compound	space group	system	method	remark	vacuum work function [eV]	measured
trigonal N3 Sc2 Y1(10-10) slab	No. 164	5.6 Å thick layer	LDA	-	4.0	-
ZrTiSi4	Amm2	(010) surface, 3.6 Å film	RPBE	-	4.2	-
orthorhombic Ba1 Pb1(010) slab	No. 63	6.5 Å thick layer	GGA-PBE	-	2.1	-
tetragonal Ni2 Se2 Tl1(101) slab	No. 139	7.3 Å thick layer	r²SCAN	-	4.9	-
CuNi	P4/mmm	(110) surface, 7.0 Å film	GGA-PBEsol	-	4.9	-
rhombohedral Bi1 C2 Nb1	No. 160	nanosheet, thickness of 2 layers	GGA-PBE	doubtful	5.8	-
Li3Al2	R-3m	(0001) surface, 18.8 Å film	PBE+D3(BJ)	-	4.2	-
tetragonal Au2 Nd1 Si2(100) slab	No. 139	4.3 Å thick layer	r²SCAN	not the ground state	4.2	-
trigonal C1 N1 Nb2(10-10) slab	No. 164	10.4 Å thick layer	GGA-PBE	-	3.5	-
TaW2Si6	C2/m	(100) surface, 4.0 Å film	GGA-PBEsol	-	4.7	-
cubic Mn (manganese)	No. 225	(311) surface plane, 13.6 Å thick layer	GGA-PBE	doubtful	4.5	Mn (I-43m): work function 3.83 eV (average of many determinations)
monoclinic S2 Se2 Sn1 Ti1	No. 12	nanosheet, thickness of 2 layers	r²SCAN	-	6.1	-
tetragonal Fe2 Si2 Y1(100) slab	No. 139	5.9 Å thick layer	revPBE	doubtful	4.2	-
cubic VB (vanadium monoboride)	No. 225	(110) surface plane, 10.6 Å thick layer	GGA-PBE	-	4.2	-
AuGe2	Fm-3m	(311) surface, 3.7 Å film	LDA	-	4.9	-
orthorhombic Te (tellurium)	No. 65	(100) surface plane, 11.3 Å thick layer	GGA-PBEsol	-	4.7	Te (P3121): work function 4.7 eV (polycrystal, preferred literature value)
BaSnF4	-	neutral Ba vacancy in a sheet, 24-atom cell	GGA-PBEsol	doubtful	5.3	-
trigonal C1 Ge4 Sn1(11-20) slab	No. 156	5.9 Å thick layer	GGA-PBE	doubtful	4.3	-
CoFe	P-6m2	(11-20) surface, 7.5 Å film	GGA-PBEsol	not the ground state	4.2	-
MgCdZn2O4	Amm2	(010) surface, 11.8 Å film	vdW-DF-cx	-	5.1	-
trigonal As2 Mn1 Nb1(11-20) slab	No. 164	6.8 Å thick layer	GGA-PBEsol	-	4.6	-
orthorhombic O4 Ta1 Ti1(010) slab	No. 65	6.8 Å thick layer	LDA	-	4.5	-
tetragonal Cr1 N2 W1(110) slab	No. 107	5.9 Å thick layer	GGA-PBE	doubtful	4.1	-
rhombohedral AlSb (aluminum antimonide)	No. 166	nanosheet, thickness of 3 layers	PBE+D3(BJ)	-	4.1	AlSb (zincblende, F-43m): work function 4.86 eV
delafossite copper indium oxide(10-10) slab	No. 166	4.8 Å thick layer	GGA-PBE	-	5.4	-
NbMnGe	P-62m	(10-10) surface, 11.0 Å film	GGA-PBE	-	3.8	-
Re1 Si4 V1	-	film, in (100) orientation,, film thickness ca. 8 Å, Miller indices {001} in the underlying tetragonal lattice, Ga substitution at the outermost Si positions	vdW-DF-cx	-	3.5	-
rhombohedral GeSb2Te4 (GST124)	No. 160	nanosheet, thickness of 2 layers	LDA	doubtful	5.4	-
trigonal Ge2 Sb1 Sc1 Se5	No. 156	nanosheet, thickness of 2 layers	LDA	doubtful	4.3	-
orthorhombic Fe2 Ni1 Pt1(110) slab	No. 47	4.2 Å thick layer	GGA-PBE	-	4.9	-
monoclinic Ni3 Pt2(001) slab	No. 12	12.6 Å thick layer	vdW-DF-cx	-	4.5	-
orthorhombic Ag2 Cu1 Sn1(100) slab	No. 31	4.6 Å thick layer	LDA	-	4.7	-